Calculated properties

At the GGA-PBEsol level, MgAg₂Sn (P4/mmm, #123) (remark: doubtful) shows an average electron speed at the Fermi level of 10.61 10⁵ m/s.
At the LDA+SOC level, Pd₃Ag (Pm3̄m, #221) (remark: doubtful) shows an average electron speed at the Fermi level of 2.976 10⁵ m/s.
According to r²SCAN, VPd (P4/nmm, #129) (remark: doubtful) has an average electron speed at the Fermi level of 2.335 10⁵ m/s and a bare c-axis plasma frequency ωp,c of 3.505 eV.
At the GGA-PBEsol level, AuSbAs (P3m1, #156) (remark: doubtful) shows an average electron speed at the Fermi level of 9.174 10⁵ m/s.
According to HISS, RbCoSe2 (I-4m2) (remark: doubtful) has an average electron speed at the Fermi level of 5.676 10⁵ m/s.
At the HSE level, NbZn (P2₁/m, #11) (remark: doubtful) shows an average electron speed at the Fermi level of 3.732 10⁵ m/s.
At the GGA-PBEsol level, BaLa2Cd (P4mm) (remark: doubtful) shows an average electron speed at the Fermi level of 2.871 10⁵ m/s.
At the HISS+SOC level, 4H-Au (P63/mmc) (started as P63/mmc) (remark: doubtful) shows an average electron speed at the Fermi level of 14.82 10⁵ m/s.